Calculated properties

Hf4Fe3Co in #47
functional: WC
DOS within ~0.2 eV of E_F: 0.586 states/eV per atom
degree of spin polarisation around E_F: 46.14 %
highest spin magnetic moment among all atomic sites: 0.690 μ_B